First-principles data

1. Ag2Ga2PoSe3 in C2, neutral missing Se atom (V_Se) (site 1 of 2), periodic cell with 32 atoms: HSE06 calculated width of the largest electronic gap close to E_F 1.006 eV, calculated E_LUMO − E_HOMO 1.006 eV
2. InSb2Se in P-1, (010) surface, 20.9 Å film: HSE06 specific surface energy 0.02 J m⁻²
3. S4SbV in C2/m: rVV10 net spin moment 0.05 Bohr magnetons per atom
4. AsNaTe2Zr2 in R-3m, (11-20)-oriented surface, 5.9 Å thick layer: PBEsol specific surface energy 0.90 J m⁻²
5. AlLaLu2O6 in Pmn21, (110)-oriented surface, 9.3 Å thick layer: r2SCAN+D3(BJ) calculated VBM–CBM gap 2.82 eV
6. GaNiV6 in Pm-3: r2SCAN net spin moment 0.36 Bohr magnetons per atom
7. Ag2RuZn5 in C2/m, substitutional Mg impurity at the Zn site (Mg_Zn) (next to 4 Ru and 8 Zn), 1 out of 20: r2SCAN energy of substitution 0.08 eV
8. As2La8S3Sb3 in C2/m: MACE-MPA-0 (machine-learned potential) Hill-averaged shear modulus G_H 35.48 GPa, modulus of elasticity (Hill average) 89.28 GPa, maximum phonon frequency at Γ (simulation cell) 195.7 cm^-1, mixing energy relative to La8As5S3 and La8Sb5S3 in the R-3m structure 29.88 meV/atom, Poisson's ratio ν_H in the Hill approximation 0.258, polycrystalline longitudinal elastic wave velocity v_l 4.284 km s⁻¹
9. Ga2Al3PSb2As2 in C2: r2SCAN ΔE_f -0.41 eV atom⁻¹
10. BiSb2As5Te6 in Pm: SCAN+rVV10 (remark: doubtful: it relaxed to a cell whose proportions differ from the given one's by over 8%) ΔE_f 0.01 eV atom⁻¹
11. Cu4InMn in P63mc, (10-10)-oriented surface, 8.4 Å thick layer: r2SCAN N(E) within ~0.2 eV of E_F 0.412 states/eV per atom, spin polarisation near the Fermi level -8.19 %
12. C2Mo3W in P2, neutral Mo interstitial (Mo_i), periodic cell with 24 atoms: r2SCAN N(E) within ~0.4 eV of E_F 0.498 states/eV per atom
13. GaIn2Sb3 in C2/m: r2SCAN (remark: doubtful: it relaxed to a cell whose proportions differ from the given one's by over 8%) bulk modulus 41 GPa
14. CdSn3Se4 in R-3m, (10-10) surface, 6.0 Å film: PBEsol specific surface energy 0.38 J m⁻²
15. α-copper gallium oxide, substitutional Nb impurity at the Ga site (Nb_Ga), 25% Nb doping: PBEsol+DMFT largest persistent d-electron local moment in the paramagnet 1.703 μB, highest instantaneous on-site magnetic moment of the d electrons 2.044 μB
16. D024 TiPd3 in P63/mmc, Au substituting for Pd (site 1 of 2), 8.33% Au: HSE06 N(E) within ~0.4 eV of E_F 0.376 states/eV per atom